First-principles data

formula & space group & theory & remark & E$_{form}$ [eV/atom] & measured \\
\hline
Cd2 I1 Sb1 & R-3m, rhombohedral & rev-vdW-DF2 & doubtful: it includes the strain energy of another functional's geometry & -0.26 & - \\
Cr1 I2 P2 W1 & P-6m2, hexagonal & PET-OMat-S (machine-learned potential) & doubtful: it includes the strain energy of another functional's geometry & 0.39 & - \\
O3 Sn1 Ti1 & Imma, orthorhombic & DFT (PBE) & - & -2.22 & - \\
Eu4 O10 Ti3 & I4/mmm, tetragonal & PBE+U & - & -3.49 & - \\
ZrTiN & Pmn21 & DFT (PBE) & - & -1.24 & - \\
high-temperature Ru$_2$Ge$_3$ & - & DFT (LDA) & - & -0.38 & - \\
CdZnSSe & P-6m2 & DFT (LDA) & doubtful: it includes the strain energy of another functional's geometry & -0.41 & - \\
Ba2TiSnO6 & Pmm2 & DFT (PBE) & - & -2.62 & - \\
Ge1 S4 Se4 Sn2 Ti1 & C2, monoclinic & DFT (PBEsol) & - & -0.45 & - \\
Ba1 Ca1 Hf1 O6 Zr1 & Pmmm, orthorhombic & DFT (PBE) & - & -3.27 & - \\
Al2 Ba1 Ga2 & C2/m, monoclinic & rVV10 & doubtful: it includes the strain energy of another functional's geometry & -0.33 & - \\
Cd1 O2 Sn1 & Pmm2, orthorhombic & PBE+D3(BJ) & - & -1.02 & - \\
Cr1 Ga1 Ge1 Mn5 & Amm2, orthorhombic & DFT (LDA) & doubtful: it includes the strain energy of another functional's geometry & 0.01 & - \\
C6 Si5 Sn1 & P3m1, trigonal & PET-MAD-S 1.6 (machine-learned potential) & - & -0.06 & - \\
NiAs-type molybdenum mononitride & - & DFT (PBEsol) & - & -0.63 & MoN (phase not stated): formation enthalpy = -17 kcal/mol, or -0.369 eV/atom \\
Li2 Se7 Sr1 Ta2 & I4/mmm, tetragonal & MACE-MPA-0 (machine-learned potential) & - & -0.92 & - \\
C1 Hf1 N1 Ti1 & R3m, rhombohedral & revTPSS & - & -1.47 & - \\
B2 C2 Ni1 & Pnnm, orthorhombic & DFT (PBE) & - & 0.18 & - \\
Ge3 N8 Si1 Sn2 & Pm, monoclinic & PBEsol+D3(BJ) & doubtful: it includes the strain energy of another functional's geometry & -0.32 & - \\
Cu1 F3 Mg1 & P2/m, monoclinic & DFT (PBE) & - & -2.43 & - \\
WTaCSi & R3m & DFT (PBEsol) & - & -0.19 & - \\
Co1 Sb6 Se2 & P-62m, hexagonal & DFT (PBEsol) & - & 0.12 & - \\
Al1 B3 P4 & P-6m2, hexagonal & PBE+D3(BJ) & - & 0.45 & - \\
Cr3Co9O16 & C222 & PBE+U & - & -1.49 & - \\